Crystal; System; Method; Y partial atomic charge (Hirshfeld) [e]; Minimum Hirshfeld charge on a single Cl atom [e]; Maximum Hirshfeld partial charge among the Cl atoms [e]; Trimethylphosphine ligand Hirshfeld charge [e]; Hirshfeld spin on Y; Spin population (Hirshfeld) of each chlorine atom
gaseous YCl3(PMe3)⁻; doublet, anion of: trichloro(trimethylphosphine)yttrium; ωB97X-D3(BJ); 0.19; -0.42; -0.37; -0.02; 0.76; 0.02